DFT results

We ran r2SCAN meta-GGA on the (111) Sr2Ir2O7 surface (space group Fd-3m) and found that its surface energy per unit area is 1.01 J/m². We ran r2SCAN meta-GGA on Fe9Co7 (space group Pm-3m) and found that its ΔEf is -0.20 eV atom⁻¹. When ErAuPb (space group F-43m) (face: (1 0 0), rich: Pb) is calculated with r2SCAN meta-GGA, the (100) surface energy for the lowest-energy termination under the most Pb-rich conditions is 0.69 J/m² and the work function Φ of the lowest-energy (100) surface termination under the most Pb-rich conditions is 4.26 eV. We ran r2SCAN meta-GGA on the (100) Sr16Ge15SiO48 surface (space group Fm-3m) (remark: may be polar) and found that its surface energy per unit area is 1.27 J/m². We ran r2SCAN+rVV10 on Rb2TiTe2Se (space group C2/c) and found that its volume is 36.8 A^3/atom. When Mg2ZnO3 (space group Cmc21) is calculated with G0W0 with spin-orbit coupling, the calculated energy gap is 5.35 eV. We ran r2SCAN+rVV10 on the (0001) gamma-indium(III) sulfide surface (space group P-3m1) and found that its surface energy per unit area is 0.14 J/m². We ran r2SCAN+rVV10 on Ba4SnSiS8 (space group Pmc2_1) and found that its net magnetic moment μ is 0.00 μB per atom.